| Formula | Symmetry | Functional | Re–O nearest-neighbor distance [Å] | In–O nearest-neighbor distance [Å] | Ba–O nearest-neighbor distance [Å] |
|---|---|---|---|---|---|
| Ba$_{4}$InReO$_{8}$ | Cmmm | r2SCAN | 1.97 | 2.13 | 2.58 |